Ga2 Ru1 Sc6 in P-62m | PET-OMat-S (machine-learned potential) (remark: without LO-TO splitting) | highest zone-center phonon frequency 236 cm-1
ordered Zr₀.₅Ti₀.₅MoC₂ in C2/m | PET-OMat-S (machine-learned potential) (remark: without LO-TO splitting) | highest zone-center phonon frequency 708 cm-1
Al1 Ge1 Sc1 in P4/nmm | PET-MAD-S 1.6 (machine-learned potential) (remark: without LO-TO splitting) | highest zone-center phonon frequency 306 cm-1
Au2 Pd1 Sn2 in C2/c | PET-OMat-S (machine-learned potential) (remark: without LO-TO splitting) | highest zone-center phonon frequency 145 cm-1
Al1 C2 Sb1 Zr4 in P-6m2 | PET-MAD-S 1.6 (machine-learned potential) (remark: without LO-TO splitting) | highest zone-center phonon frequency 562 cm-1
ordered Ba₀.₅Sr₀.₅F in R-3m | PET-MAD-S 1.6 (machine-learned potential) (remark: without LO-TO splitting) | highest zone-center phonon frequency 282 cm-1
Ag5 Se4 in I4/m | PET-MAD-S 1.6 (machine-learned potential) (remark: without LO-TO splitting) | highest zone-center phonon frequency 225 cm-1
Ca1 Ga2 Pt2 Sc1 in P-3m1 | DFT-PBEsol (remark: without LO-TO splitting) | highest zone-center phonon frequency 238 cm-1
Co3 Ge1 Y2 in P6₃/mmc | PET-OMat-S (machine-learned potential) (remark: without LO-TO splitting) | highest zone-center phonon frequency 226 cm-1
ordered Cd₀.₈Hg₀.₂S in Imm2 | PET-MAD-S 1.6 (machine-learned potential) (remark: without LO-TO splitting) | highest zone-center phonon frequency 286 cm-1
Ca3 Ge2 In3 Rh1 in P-62m | MACE-MPA-0 (machine-learned potential) (remark: without LO-TO splitting) | highest zone-center phonon frequency 170 cm-1
CsLiCdTe2 in I-4m2 | PET-OMat-S (machine-learned potential) (remark: without LO-TO splitting) | highest zone-center phonon frequency 258 cm-1
C1 In1 Zr3 in C2/m | PET-MAD-S 1.6 (machine-learned potential) (remark: without LO-TO splitting) | highest zone-center phonon frequency 557 cm-1
TaTi2Sn2Se10 in C2/m | rVV10 (remark: without LO-TO splitting) | highest zone-center phonon frequency 242 cm-1
MnPt4Ni5 in P4/m | SevenNet-l3i5 (machine-learned potential) (remark: without LO-TO splitting) | highest zone-center phonon frequency 228 cm-1
Ir1 Ni1 Sn4 in P4/mmm | MACE-MPA-0 (machine-learned potential) (remark: without LO-TO splitting) | highest zone-center phonon frequency 167 cm-1
Al1 B1 In2 Sb4 in Cm | DFT-PBEsol (remark: without LO-TO splitting) | highest zone-center phonon frequency 518 cm-1
Li2BaGeO4 in I-42m | SevenNet-0 (machine-learned potential) (remark: without LO-TO splitting) | highest zone-center phonon frequency 654 cm-1
S2 Sb1 Te3 Y6 in C2/m | DFT-PBEsol (remark: without LO-TO splitting) | highest zone-center phonon frequency 294 cm-1
In1 Sb1 Sn2 in I-42d | SevenNet-l3i5 (machine-learned potential) (remark: without LO-TO splitting) | highest zone-center phonon frequency 159 cm-1
Bi1 Fe1 Sc4 in C2/c | SevenNet-l3i5 (machine-learned potential) (remark: without LO-TO splitting) | highest zone-center phonon frequency 256 cm-1
Ba1 Ni2 Si1 in R-3m | DFT-PBEsol (remark: without LO-TO splitting) | highest zone-center phonon frequency 366 cm-1
Co1 Fe5 Mn2 in R3m | DFT-PBEsol (remark: without LO-TO splitting) | highest zone-center phonon frequency 300 cm-1
LaPd2GaGe in P4/nmm | PET-OMat-S (machine-learned potential) (remark: without LO-TO splitting) | highest zone-center phonon frequency 210 cm-1